## glassy InGaZnO$_{4}$, Zn atom (bonded to 4 O; 2.73 Å from the defect) at interstitial H (charge -1; as H on metal; nearest metals Zn at 1.7 Å, Ga at 1.7 Å, Zn at 2.7 Å, Ga at 3.2 Å and Ga at 3.2 Å)
r2SCAN meta-GGA results
remark: not checked against measurements; a learned potential made the glass; usually not the lowest form at this charge; without the cell's charged background, about 0.2 eV higher per unit of positive charge; with the core hole its sign may differ
Zn 1s binding energy shift without final-state effects, relative to the Zn average in the defect-free film: 0.07 eV
ΔE$_{B}$(Zn 1s, initial state) with respect to the same site in the defect-free cell: -0.30 eV

## InP (F-43m) with Be replacing 3.12% of the In atoms (6.1×10²⁰ cm⁻³), periodic dopants (q = 0), undoped r2SCAN+rVV10 cell
r2SCAN meta-GGA results
remark: not checked against measurements
average relative lattice constant change expected on relaxing the supercell: -0.502 %
dopant lattice expansion coefficient β = (Δa/a)/N: -8.18 Å³
calculated energy gap change attributable purely to doping-induced lattice strain: 0.088 eV

## the reaction NH2* → NH* + H* on Si-terminated Mo3Si(110)
optB88-vdW//rev-vdW-DF2 results
remark: the same calculation in rev-vdW-DF2 missed its lab check
reaction barrier measured from the adsorbed reactant: 1.46 eV

## lone Ru adatom on an Ge-doped Ru(0001) surface (1/4 of top-layer sites substituted)
transition-state theory on RPBE with PBEsol's prefactor results
remark: not checked against measurements; the added element's arrangement is assumed; the prefactor is assumed, and may be tenfold off
k$_{ex}$ per path, adatom ↔ surface atom (T = 25 °C): 26 s⁻¹
k$_{ex}$ per path, adatom ↔ surface atom (T = 100 °C): 4600 s⁻¹
k$_{ex}$ per path, adatom ↔ surface atom (T = 250 °C): 1.7e+06 s⁻¹
k$_{ex}$ per path, adatom ↔ surface atom (T = 400 °C): 4.5e+07 s⁻¹

## Al(N(CH$_{3}$)$_{2}$) adsorbed on Al/Co-terminated CoAl(110)
rev-vdW-DF2 results
adsorbate net charge from Bader charge analysis: 0.87 e
ΔΦ (after minus before adsorption) at one adsorbate per 0.91 nm²: -0.50 eV
highest-frequency harmonic mode of the adsorbate: 2983 cm⁻¹

## 3C-SiC [F-43m], Ti on Si's site, neutral
PBEsol (partly with r2SCAN force constants) + T-matrix and Boltzmann transport results
remark: the same calculation in r2SCAN missed its lab check; may not be converged in the phonon mesh; from a small supercell, whose images affect the defect strongly
lattice thermal conductivity at 300 K for a defect concentration of 1 × 10¹⁷ cm⁻³: 482 W/mK
lattice thermal conductivity κ$_{L}$ (300 K, 1e18 defects/cm³): 474 W/mK
κ$_{L}$ at 300 K with 1 × 10¹⁹ defects/cm³: 417 W/mK
κ$_{latt}$(300 K) at a defect concentration of 1×10²⁰ cm⁻³: 259 W/mK
κ$_{lat}$(300 K) at a defect concentration of 1×10²¹ cm⁻³: 117 W/mK

## gas-phase dissociation ZnMe(CH2SiMe3) → Zn(CH2SiMe3) + CH3
r2SCAN-D4//ωB97X-D3(BJ) results
remark: not checked against measurements
0 K bond dissociation energy: 2.92 eV

## Ta lattice-matched in-plane to an Ti(0001) substrate, 3 ML film
r2SCAN+rVV10 results
remark: the slab's magnetism may be an artefact
electron work function: 5.03 eV
nearest-neighbor distance from the first layer to substrate Ti: 2.93 angstrom
magnitude of the Hirshfeld spin moment per top-layer atom: 0.00 Bohr magnetons
top-layer d-band center, ε$_{d}$ − E$_{F}$: 1.20 eV

## gaseous Ru(NH2), name: amidoruthenium
ωB97M-V//ωB97X-D3(BJ) results
remark: not checked against measurements
vertical IE: 7.29 eV
adiabatic ionisation potential (AIP): 7.30 eV

## α-cristobalite SiO$_{2}$(101) with 4.9 F atoms per nm², ligand transfer F* + Al(CH3)3 → CH3* + AlF(CH3)2, which hands CH3 to a top Si atom (originally bonded to 3 O and 1 F), lateral cell area of 1.63 nm²
transition-state theory on ωB97M-V//r2SCAN+rVV10 with a CCSD(T) cluster correction results
remark: r2SCAN+rVV10 missed its lab check on barriers; a higher saddle may lie on the way
log10 of the reaction rate per free site (s⁻¹) from the gas at 1 Torr and 150 °C: -4.5
log10 of the reaction rate per free site (s⁻¹) from the gas at 1 Torr and 250 °C: -3.7
log10 of the reaction rate per free site (s⁻¹) from the gas at 1 Torr and 350 °C: -3.1
log10 of the kinetic constant in s⁻¹ for the adsorbed molecule passing over the barrier at 150 °C: 2.5
log10 of the kinetic constant in s⁻¹ for the adsorbed molecule passing over the barrier at 250 °C: 4.1
log10 of the kinetic constant in s⁻¹ for the adsorbed molecule passing over the barrier at 350 °C: 5.2

## the reaction Al(CH3)2Cl2* → Al(CH3)Cl2* + CH3* on Al-terminated Al3Ta(110)
harmonic transition-state theory on RPBE//rev-vdW-DF2 results
remark: a lower path, on which other bonds change too, may exist
200 °C forward rate constant, log10(k/s⁻¹): 2.5
300 °C forward rate constant, log10(k/s⁻¹): 4.4
400 °C forward rate constant, log10(k/s⁻¹): 5.7
common logarithm of the rate constant of the back reaction in s⁻¹ per site, at 300 °C and unit coverages: 1.4

## wurtzite AlN with Sc on 16.7% of the cation sites, (0001) film at -2% biaxial strain, one quasi-random Al40Sc8N48 cell
r2SCAN meta-GGA results
remark: the same calculation in r2SCAN+rVV10 missed its lab check
k_t²: 6.0 %

## CH$_{2}$NH(a) → CH$_{2}$N(a) + H(a) on the Mo(111) facet
RPBE//rev-vdW-DF2 results
remark: not checked against measurements
ΔE$_{r}$ (each adsorbed species calculated separately): -0.18 eV

## second intermediate in the aqueous cleavage of the Si-N bond of Si(OPO(OH)2)(OH)2-NHSiH3 (a cluster model of nitride in phosphoric acid) by water, 3 further explicit waters, in pure water, associative path; at this point: adduct
ωB97M-V/SMD//B3LYP-D4 results
WBI of the Si–N bond to the leaving group: 0.41
net atomic charge of the silicon centre from intrinsic atomic orbitals: 1.85 e
intrinsic atomic orbital (IAO) charge of the departing nitrogen: -0.94 e

## elementary step CH$_{2}$NH$_{2}$* + * → CHNH$_{2}$* + H* on CoSi$_{2}$(111) with Si termination
RPBE//rev-vdW-DF2 results
reaction barrier measured from the adsorbed reactant: 0.45 eV

## Ta(110)–Cu(111) contact (bcc Ta, fcc Cu), most stable of 3 small samples, stacked bottom to top, 10:14 surface unit cells, max. strain 1.6%, 9° twist between close-packed directions, the two interfacial planes randomly intermixed (~50% of atoms exchanged)
DFT (PBEsol) results
remark: the same calculation in r2SCAN missed its lab check; the mixing is imposed, and needn't be stable
work of adhesion (WoA) at the bottom Ta/top Cu interface, incl. demixing energy: 2.75 J/m2